First-principles data

r2SCAN ΔSCF on HSE06 geometries run on SiO2/4H-SiC(11-20) structure after nitridation, Si atom (bonded to 1 H at 1.80 Å and 4 C at 1.89 to 1.93 Å; bonded to the added H; 5.3 Å into the 4H-SiC from the interface) at interstitial H (charge -1; 6.8 Å into the 4H-SiC from the interface) in a stack (remark: atoms' shifts narrowly missed their lab check; one small model of the interface; the frozen core made Si's shifts 12% too large in test molecules) finished: E_B(Si 2p, with defect) − E_B(Si 2p, same atom without defect) = -0.55 eV
r2SCAN ΔSCF on HSE06 geometries run on SiO2 on Si(110), Si atom (bonded to 3 Si at 2.33 to 2.36 Å; 2.2 Å from the defect's centre; 2.9 Å into the Si from the interface) at a Si vacancy (charge -1; spin moment 1 μB; 2.9 Å into the Si from the interface) in a stack (remark: atoms' shifts narrowly missed their lab check; one small model of the interface; the mean of any spin-split line; includes a move of the unpaired electrons, which photoemission may not show; the frozen core made Si's shifts 12% too large in test molecules) finished: Si 2p XPS chemical shift from the mean binding energy inside the defect-free silicon = -1.12 eV
PBEsol ΔSCF on r2SCAN geometries run on 4H-SiC in P63mc, B on C's site next to Ga on Si's site, 4H polytype, charge 0, on the C site with 4 Si at 1.89 Å and the Si site with 4 C at 1.89 to 1.90 Å, atom: Si with 3 C at 1.87 to 1.91 Å and 1 B at 1.92 Å, 1.9 Å from the defect (remark: such values missed their lab check; the frozen core may make Si's shifts 10 to 20% too large) finished: Si 2p XPS chemical shift vs. the equivalent site in the defect-free crystal = -0.57 eV, ΔE_B(Si 2p) relative to the perfect-crystal Si site average = -0.59 eV